Simulation summary

[HSE] SrSnBr4 (P2/m): computed band gap = 3.33 eV
[HISS] Y5In (P4/mmm): computed band gap = 0.00 eV